Simulation summary

r2SCAN predicts that HfRhPdCu in F-43m, #216 has a volume-specific absorption cross-section σ_abs/V of a small sphere in H₂O (400–700 nm) of 14 μm²/μm³ and a volume-specific absorption cross-section σ_abs/V of a small sphere in H₂O (700–1350 nm) of 5.4 μm²/μm³.
r2SCAN gives Y2In2AlSn3 in Pmmm, #47 a volume-specific absorption cross-section σ_abs/V of a small sphere in H₂O (400–700 nm) of 12 μm²/μm³ and a volume-specific absorption cross-section σ_abs/V of a small sphere in H₂O (700–1350 nm) of 3.1 μm²/μm³.
r2SCAN predicts that Mg6Rh5Ir in Immm, #71 has a volume-specific absorption cross-section σ_abs/V of a small sphere in H₂O (400–700 nm) of 27 μm²/μm³ and a volume-specific absorption cross-section σ_abs/V of a small sphere in H₂O (700–1350 nm) of 4.6 μm²/μm³.
r2SCAN gives Co5Pt in Cmmm a volume-specific absorption cross-section σ_abs/V of a small sphere in H₂O (400–700 nm) of 13 μm²/μm³ and a volume-specific absorption cross-section σ_abs/V of a small sphere in H₂O (700–1350 nm) of 3.4 μm²/μm³.
r2SCAN predicts that La2Rh4PtB4 in Fmmm, #69 has a volume-specific absorption cross-section σ_abs/V of a small sphere in H₂O (400–700 nm) of 17 μm²/μm³ and a volume-specific absorption cross-section σ_abs/V of a small sphere in H₂O (700–1350 nm) of 4.8 μm²/μm³.
r2SCAN predicts that ZrGeTe in P4/nmm, #129 has a volume-specific absorption cross-section σ_abs/V of a small sphere in H₂O (400–700 nm) of 9.5 μm²/μm³ and a volume-specific absorption cross-section σ_abs/V of a small sphere in H₂O (700–1350 nm) of 8.0 μm²/μm³.
r2SCAN gives Nb3MoGa in Imma a volume-specific absorption cross-section σ_abs/V of a small sphere in H₂O (400–700 nm) of 9.6 μm²/μm³ and a volume-specific absorption cross-section σ_abs/V of a small sphere in H₂O (700–1350 nm) of 3.0 μm²/μm³.
r2SCAN gives CaLa2Zn4Si4 in Immm a volume-specific absorption cross-section σ_abs/V of a small sphere in H₂O (400–700 nm) of 11 μm²/μm³ and a volume-specific absorption cross-section σ_abs/V of a small sphere in H₂O (700–1350 nm) of 4.7 μm²/μm³.
r2SCAN gives Lu4AsS3 in I4/mmm, #139 a volume-specific absorption cross-section σ_abs/V of a small sphere in H₂O (400–700 nm) of 41 μm²/μm³ and a volume-specific absorption cross-section σ_abs/V of a small sphere in H₂O (700–1350 nm) of 5.0 μm²/μm³.
r2SCAN gives La3Ir2B2N3 in I4/mmm, #139 a volume-specific absorption cross-section σ_abs/V of a small sphere in H₂O (400–700 nm) of 13 μm²/μm³ and a volume-specific absorption cross-section σ_abs/V of a small sphere in H₂O (700–1350 nm) of 7.1 μm²/μm³.
r2SCAN gives Sr2ZnIn2 in Amm2 a volume-specific absorption cross-section σ_abs/V of a small sphere in H₂O (400–700 nm) of 28 μm²/μm³ and a volume-specific absorption cross-section σ_abs/V of a small sphere in H₂O (700–1350 nm) of 6.4 μm²/μm³.
r2SCAN gives ScRu2Ge in P4/mmm a volume-specific absorption cross-section σ_abs/V of a small sphere in H₂O (400–700 nm) of 10 μm²/μm³ and a volume-specific absorption cross-section σ_abs/V of a small sphere in H₂O (700–1350 nm) of 8.5 μm²/μm³.
r2SCAN gives MgCu in R-3m, #166 a volume-specific absorption cross-section σ_abs/V of a small sphere in H₂O (400–700 nm) of 19 μm²/μm³ and a volume-specific absorption cross-section σ_abs/V of a small sphere in H₂O (700–1350 nm) of 2.8 μm²/μm³.
r2SCAN predicts that Li2YIn in Fm-3m has a volume-specific absorption cross-section σ_abs/V of a small sphere in H₂O (400–700 nm) of 11 μm²/μm³ and a volume-specific absorption cross-section σ_abs/V of a small sphere in H₂O (700–1350 nm) of 6.1 μm²/μm³.
r2SCAN gives TbPtGe2 in Immm, #71 a volume-specific absorption cross-section σ_abs/V of a small sphere in H₂O (400–700 nm) of 12 μm²/μm³ and a volume-specific absorption cross-section σ_abs/V of a small sphere in H₂O (700–1350 nm) of 6.0 μm²/μm³.
r2SCAN gives Ba9Ge3N2 in P-3m1 a volume-specific absorption cross-section σ_abs/V of a small sphere in H₂O (400–700 nm) of 16 μm²/μm³ and a volume-specific absorption cross-section σ_abs/V of a small sphere in H₂O (700–1350 nm) of 4.7 μm²/μm³.
r2SCAN predicts that Ba3Pd2Ga4 in P-6m2, #187 has a volume-specific absorption cross-section σ_abs/V of a small sphere in H₂O (400–700 nm) of 22 μm²/μm³ and a volume-specific absorption cross-section σ_abs/V of a small sphere in H₂O (700–1350 nm) of 6.0 μm²/μm³.
r2SCAN predicts that V2SnC in R-3m has a volume-specific absorption cross-section σ_abs/V of a small sphere in H₂O (400–700 nm) of 14 μm²/μm³ and a volume-specific absorption cross-section σ_abs/V of a small sphere in H₂O (700–1350 nm) of 5.1 μm²/μm³.
r2SCAN gives V4AuZnC2 in P-6m2 a volume-specific absorption cross-section σ_abs/V of a small sphere in H₂O (400–700 nm) of 14 μm²/μm³ and a volume-specific absorption cross-section σ_abs/V of a small sphere in H₂O (700–1350 nm) of 4.5 μm²/μm³.
r2SCAN gives Ca2MgIr2 in Immm a volume-specific absorption cross-section σ_abs/V of a small sphere in H₂O (400–700 nm) of 19 μm²/μm³ and a volume-specific absorption cross-section σ_abs/V of a small sphere in H₂O (700–1350 nm) of 6.1 μm²/μm³.
r2SCAN gives PdPt3Ge2 in Pmc21, #26 a volume-specific absorption cross-section σ_abs/V of a small sphere in H₂O (400–700 nm) of 15 μm²/μm³ and a volume-specific absorption cross-section σ_abs/V of a small sphere in H₂O (700–1350 nm) of 4.5 μm²/μm³.
r2SCAN gives Ta3SiC in Cmcm, #63 a volume-specific absorption cross-section σ_abs/V of a small sphere in H₂O (400–700 nm) of 13 μm²/μm³ and a volume-specific absorption cross-section σ_abs/V of a small sphere in H₂O (700–1350 nm) of 4.3 μm²/μm³.
r2SCAN gives Ti3SiN in Cmcm, #63 a volume-specific absorption cross-section σ_abs/V of a small sphere in H₂O (400–700 nm) of 16 μm²/μm³ and a volume-specific absorption cross-section σ_abs/V of a small sphere in H₂O (700–1350 nm) of 5.4 μm²/μm³.
r2SCAN+rVV10 gives Y4IrTe2S in P2/m a volume-specific absorption cross-section σ_abs/V of a small sphere in H₂O (400–700 nm) of 9.8 μm²/μm³ and a volume-specific absorption cross-section σ_abs/V of a small sphere in H₂O (700–1350 nm) of 13 μm²/μm³.